## Li2TeS3 (001) (P21/c), 3.8 Å film
DFT (r2SCAN) results
remark: doubtful: it includes the strain energy of another functional's geometry
E_surf: 0.2 J/m2

## SrCaNb2O6 (100) (I-42m), 5.6 Å film
DFT (PBEsol) results
density of electronic states g(E) within roughly 0.2 eV on either side of the Fermi level: 0.506 states/eV per atom

## KMgAgSe2 (C2/m)
DFT (r2SCAN) results
unit cell dimension a: 6.250 Å
lattice constant b: 14.23 Å
cell length c: 6.237 Å

## ZrPbO4 (110) (I41/a), 5.5 Å film
r2SCAN+rVV10 results
electron affinity: 5.3 eV

## SrRh2As2 (001) (P21/c), 12.6 Å film
OFR2 results
remark: doubtful: it includes the strain energy of another functional's geometry
E_surf: 1.0 J/m2

## NiWO4 (P2/c), (010) surface, 11.2 Å film
r2SCAN+rVV10 results
remark: not the ground state
maximum site-projected spin moment: 1.686 μB

## Mg5Rh4Bi (P4/mmm), Pt_{Rh} (14-fold site), 1 in 16
DFT (r2SCAN) results
unit cell dimension a: 3.190 Å
cell length c: 16.61 Å
mean distance between the dopant and its 14 nearest neighbours: 2.895 Å
ΔV/V (per-atom volumes): 0.139 %

## MgCrO4 (C2/m), neutral O vacancy (site 2 of 5), 24-atom cell, from the pure elements
TM results
remark: doubtful: it includes the strain energy of another functional's geometry
defect formation enthalpy ΔH_f: 3.4 eV

## Hf2SnGeO8 (Pmmm)
DFT (r2SCAN) results
unit cell dimension a: 6.267 Å
lattice constant b: 6.654 Å
cell length c: 6.670 Å

## Ga4Se3S (C2/m), neutral Se-on-S antisite, 32-atom cell, from the pure elements
rVV10 results
defect formation enthalpy ΔH_f: 0.4 eV

## ZrTi3N4 (Pmmm)
DFT (LDA) results
density of electronic states g(E) within roughly 0.4 eV on either side of the Fermi level: 0.415 states/eV per atom

## Fe2Co2Ge (0001) (R-3m), 8.2 Å film
DFT (PBEsol) results
density of electronic states g(E) within roughly 0.2 eV on either side of the Fermi level: 0.484 states/eV per atom
spin polarization around the Fermi energy: -19.08 %
maximum site-projected spin moment: 2.891 μB

## GaInAs2 (Pmc21), (110) surface, 7.2 Å film
hybrid DFT (HSE06) results
calculated E_g^dir: 1.637 eV
observed: Ga0.5In0.5As (alloy, F-43m): band gap 0.72 eV (polycrystal, 300 K, direct, n = 5e16 to 2.5e18 cm-3, photoconductivity)

## Sr2In (I4/mmm)
DFT (r2SCAN) results
unit cell dimension a: 4.103 Å
cell length c: 14.56 Å

## alpha-cesium tetraiodocadmate (P21/m), V_{I}⁰ (4-fold site), 28-atom cell
DFT (PBEsol) results
total spin magnetic moment of the cell: 1 μB
maximum site-projected spin moment: 0.286 μB

## artroeite (H2PbAlO2F3), (010) slab, 11.6 Å film
hybrid DFT (HSE06) results
electron affinity: 2.3 eV